crystal, case, theory, remark, result
hydroxylated α-Al2O3(0001) termination with 15.3 μ-OH/nm², "Hf atom (in Br3Hf; bonded to 3 Br, and to 3 O of the surface) of the adsorbed product of the step O-H* + HfBr4 → O-HfBr3* + HBr, surface concentration Γ = 0.73 nm⁻²", r2SCAN on r2SCAN+rVV10 geometries, the product may have lower forms, "ground-state Bader charge of Hf 2.46 e; net Bader charge of the core-ionized hafnium atom, core-hole charge included 2.45 e; Bader electrons gained by the adsorbate upon core-hole creation (overestimates the charge transfer) 0.38"
gas-phase reaction GaH3 + H2S → GaH2(SH) + H2, -, r2SCAN-D4//PBE0-D3(BJ), not checked against measurements, "reaction enthalpy change, ΔH_rxn (298 K) -91.9 kJ/mol"
hydroxylated α-cristobalite SiO2(101) surface with a single-silanol density of 4.9 OH/nm², "etch step (*O)3SiF + HF(g) → (*O)2SiF2 + *OH (HF breaking the Si-O back bond, with a neighbouring group of the surface as the proton's relay), 1.63 nm² slab cell", r2SCAN+rVV10, -, "ZPVE correction to the activation barrier from the adsorbed state 0.00 eV; zero-point energy correction to the transition-state energy, relative to the separated reactants 0.10 eV; zero-point energy contribution to the adsorption energy prior to reaction 0.1 eV; zero-point vibrational energy correction to the reaction energy, separated reactants to product 0.11 eV"
bare Ru(0001) versus amorphous SiO2 with 4.1 F per nm², "initial uptake of tricarbonyl(trimethylenemethane)ruthenium after the inhibitor (dimethylamino)trimethylsilane (100 Pa; a full layer wherever it stays), under 10 Pa of precursor", transition-state theory on optB88-vdW//r2SCAN+rVV10 (no better than guessing on published processes), "r2SCAN+rVV10 missed its lab check on sticking probabilities; first steps on ideal surfaces, not a film's selectivity; one patch of a glass that a learned potential made; the slab has a lower form; this approach missed its lab check on selectivity; uptake on Ru(0001) is rough; uptake on fluorinated SiO2 is rough", log10 of the uptake rate on Ru(0001) over that on fluorinated SiO2 (150 °C) 5.0; log10 of the uptake rate on Ru(0001) over that on fluorinated SiO2 (250 °C) 3.7; log10 of the uptake rate on Ru(0001) over that on fluorinated SiO2 (350 °C) 2.8
"rearranged form of bare C54-TiSi2(001), after adsorbing 7.7 H per nm²", "reaction 1/2 H2(g) → H(surface), 1.57 nm² slab cell", rev-vdW-DF2//r2SCAN+rVV10, "not checked against measurements; a rebuilt layer, which a real surface needn't reach", mean reaction energy between zero coverage and this coverage -0.18 eV; average ΔE of reaction over the coverage range from 5.1 per nm² to the present coverage -0.18 eV
"tetragonal (P42/nmc) ZrO2 with Al on 3.12% of the cation sites, Gd on 3.12% of the cation sites and compensating vacancies on 1.56% of the O sites", "stress-free, one quasi-random Zr30AlGdO63 cell", HSE06 on r2SCAN+rVV10 geometries, the same calculation in r2SCAN+rVV10 missed its lab check, ΔE relative to the polar Pca2_1 phase -1.9 meV per formula unit
an extra C atom in amorphous Ti42Si8N50, "mean over cells, at the highest saddle of the easiest endless path", r2SCAN, a learned potential made the glass, distance from C to the nearest host atom 1.73 Å; coordination number of C 4
glassy InGaZnO4, "In atom (bonded to 6 O at 2.12 to 2.42 Å), quenched structure 3, no defects", r2SCAN with semicore states, "such values missed their lab check, which had only other elements; a learned potential made the glass", quadrupole coupling constant C_Q of ¹¹⁵In 99 MHz